r2SCAN predicts that a (01-13)-oriented surface of LaZr2N3 (P-3m1, trigonal) has a WF of 2.12 eV. r2SCAN predicts that the (11-20) surface of Ni4Al3Si5 (R3m) (no spin) has a WF of 4.83 eV. r2SCAN predicts that a (010)-oriented surface of Nd4Ni4In (Immm, orthorhombic) (spin-restricted) has a WF of 2.49 eV. r2SCAN predicts that the (30-31) surface of BaPt5 (P6/mmm) has a WF of 4.18 eV. r2SCAN gives the (11-20) surface of Ti6Ru7Be (R-3) a WF of 4.22 eV. r2SCAN predicts that a (10-10)-oriented surface of TaNb2SnC2 (P63/mmc, hexagonal) has a WF of 3.61 eV. r2SCAN gives the (0001) surface of Zr5In4C4 (P-3m1) a WF of 4.24 eV. r2SCAN predicts that a (310)-oriented surface of Pt5Ga3 (Cmmm, orthorhombic) has a WF of 4.65 eV. r2SCAN gives a (100)-oriented surface of LiTb4Ni (P4/mcc, tetragonal) (alternative termination) a WF of 3.01 eV. r2SCAN predicts that the (001) surface of Zr4BN (P4122) has a WF of 3.60 eV. r2SCAN gives a (110)-oriented surface of PdAl2 (Fm-3m, cubic) a WF of 4.56 eV. r2SCAN gives a (010)-oriented surface of Cu5Au4Si (Cmmm, orthorhombic) a WF of 4.89 eV. r2SCAN+D4 gives a (10-10)-oriented surface of Lu2TaS6 (P-31m, trigonal) a WF of 6.31 eV. r2SCAN predicts that a (10-13)-oriented surface of NbPtAl (P63/mmc, hexagonal) has a WF of 4.34 eV. r2SCAN gives the (312) surface of RhSn2 (I4/mcm) a WF of 4.37 eV. r2SCAN predicts that a (010)-oriented surface of Ti2VBC2 (Cmcm, orthorhombic) has a WF of 4.54 eV. PBEsol gives a (0001)-oriented surface of Ni2In2Ga (P-3m1, trigonal) (spin-restricted) a WF of 4.10 eV. r2SCAN predicts that the (110) surface of Ti2FePd (Fm-3m) has a WF of 4.17 eV. r2SCAN gives the (11-1) surface of Nd5NSe4 (C2/m) a WF of 2.75 eV. vdW-DF-cx gives a (10-1)-oriented surface of TiTe3 (titanium tritelluride) (P21/m, monoclinic) a WF of 4.79 eV. r2SCAN+rVV10 predicts that a (100)-oriented surface of Cs2AuH2 (I4/mmm, tetragonal) has a WF of 1.90 eV. r2SCAN predicts that a (0001)-oriented surface of K2Sc6Se9 (P-31m, trigonal) has a WF of 0.90 eV. r2SCAN+rVV10 predicts that a (10-13)-oriented surface of K2Hg (P63/mmc, hexagonal) has a WF of 2.26 eV. PBEsol predicts that a (40-1)-oriented surface of Zn12As7Te2 (C2/m, monoclinic) has a WF of 4.88 eV.